First-principles data

gaseous InH2(tBu)⁺, doublet, cation of: (tert-butyl)dihydridoindium
functional: ωB97X-D3(BJ)
In Hirshfeld charge: 0.72 e
Hirshfeld atomic charge of each terminal H bound to the In centre: -0.06 e
sum of Hirshfeld atomic charges over the CMe₃ group: 0.40 e
In Hirshfeld spin population: 0.17
Hirshfeld N_α − N_β for each terminal H on the central In: 0.03
Hirshfeld spin population on the tert-butyl ligand: 0.78

second intermediate in the aqueous cleavage of the Si-O bond of Si(OH)F2-OSiH3 (a cluster model of SiO2) by F⁻, 2 further explicit waters, etchant at 1 mol/L, associative path; at this point: adduct
functional: ωB97M-V/SMD//B3LYP-D4
Wiberg bond order between the central Si and the leaving O: 0.60
charge of the central Si in Knizia's intrinsic atomic orbital scheme: 1.94 e
IAO charge on the leaving O: -1.04 e

Y2ReC2 [Pnma, no. 62], structure optimized with r2SCAN, axes chosen so that c > a > b
functional: LAK + Boltzmann transport with a constant mean free path
remark: the same calculation in r2SCAN missed its lab check; the mean Hall coefficient's sign depends on the scattering that is assumed
low-field Hall coefficient R_0 for H ∥ a at T = 295 K: -2.62 ×10⁻¹⁰ m³/C
initial slope dρ_H/dB of the ordinary Hall resistivity for B ∥ b at 295 K (negative if electron-like): 12.8 ×10⁻¹⁰ m³/C
low-field ordinary Hall coefficient R_H at 295 K for B ∥ c: -5.37 ×10⁻¹⁰ m³/C
orientation-averaged normal Hall coefficient at 295 K (low field, negative for n-type conduction): 1.59 ×10⁻¹⁰ m³/C

missing O atom near the interface of SiO2 with 4H-SiC(1-100), 4.6 Å into the amorphous SiO2 from interface 2, at a site bonded to 2 Si, Fermi level at the VBM of 4H-SiC, against O2 molecules
functional: HISS
remark: one site in one model; not checked against measurements
formation energy of the defect with charge q = +1: 4.58 eV
formation energy of the defect with charge q = 0: 7.16 eV
formation energy of the defect with charge q = -1: 10.97 eV
formation energy of the defect with charge q = -2: 15.33 eV

an O vacancy in amorphous Ga-Zn oxide (Ga:Zn = 1:2), 156-atom sample no. 7
functional: HSE06 + transition-state theory with r2SCAN prefactors
remark: a learned potential made the glass; not checked against measurements; corrected for the glass's own relaxation
activation energy of diffusion for the defect in the +2 charge state, 100–400 °C: 1.48 eV
Arrhenius pre-exponential of the diffusivity as log10(D_0 in cm²/s), q = +2, T = 100–400 °C: -0.4

polar orthorhombic (Pca21) ZrO2 with Se on 6.25% of the anion sites, stress-free, Zr32O60Se4 cell
functional: DFT (LDA)
remark: not checked against measurements
one third of the trace of the optical dielectric tensor: 6.20

InGaZnO4 in the amorphous phase, 15 non-hydroxyl O atoms (those within 4 Å of the defect) at an O vacancy holding two H (charge +2; as one H on metal and a hydroxyl; the missing O was bonded to 1 In, 1 Ga and 1 Zn; nearest metals Ga at 1.8 Å, In at 2.4 Å, Zn at 2.5 Å, Zn at 3.0 Å and Ga at 3.6 Å)
functional: DFT (r2SCAN)
remark: not checked against measurements; a learned potential made the glass; without the cell's charged background, about 0.2 eV higher per unit of positive charge
mean O 1s ΔBE (initial state, same atoms, defective minus defect-free): 0.12 eV

B2H6 on the clean bixbyite Y2O3(111) surface, coverage 0.52 per nm², reacted: split into BH4 (on Y) and BH2 (on O), 2 B-H bonds opened
functional: HSE06-D3//r2SCAN+rVV10
remark: not checked against measurements; other products may be lower
ΔE_ads, reactive, from the gas phase (exothermic < 0): -2.92 eV

aniline adsorbed on 4H-SiC(0001), with one H on each top Si atom, adsorbed without dissociation, 1.02/nm²
functional: HSE06-D3//r2SCAN+rVV10
remark: not checked against measurements
binding energy to the surface (negative if bound): -0.59 eV

dissociative electron capture by GaF2(NH2) in the gas phase giving GaF2 + NH2⁻
functional: ωB97M-V//ωB97X-D3(BJ)
remark: not checked against measurements
thermodynamic energy threshold E_thr at 0 K: 3.02 eV

LaAuCd [P-62m, no. 189], r2SCAN-relaxed structure
functional: r2SCAN + SOC
product of bulk resistivity and electron mean free path for current along a, with constant mean free path: 22.2 ×10⁻¹⁶ Ω m²
resistivity–mean free path product for transport along c, constant-λ approximation: 12.6 ×10⁻¹⁶ Ω m²
ρλ (constant λ, from direction-averaged σ): 17.7 ×10⁻¹⁶ Ω m²

TaP [I41md, no. 109]
functional: RPBE//rev-vdW-DF2
remark: not checked against measurements
formation enthalpy at 298 K including harmonic vibrational contributions, with solid Ta and black phosphorus as reference states: -0.935 eV/atom